Calculated properties

As measured, Cu on Ga2O3 (β) has a Schottky barrier for electrons of 0.98 eV (6e+16 carriers per cm³, n-type, plain Schottky diode, ideality factor 1.05, I-V). r²SCAN with HSE06 band edges gives Cu on β-Ga2O3(100) (remark: this method failed its lab check) an electron barrier height of 0.49 eV and a hole barrier height of 3.70 eV.
r²SCAN with HSE06 band edges gives Au5Sn on AlP(001) (remark: this method failed its lab check) an electron barrier height of 1.04 eV and a hole barrier height of 1.22 eV.
r²SCAN+rVV10 with HSE06 band edges predicts that a CuAu(101) coating on AlF₃(011̄2) (rhombohedral trifluoride type) has an electron barrier height of 2.48 eV.
r²SCAN with HSE06 band edges gives the Al/β-Ga₂O₃(010) metal-semiconductor junction (remark: this method failed its lab check) an electron barrier height of -0.03 eV and a hole barrier height of 4.21 eV.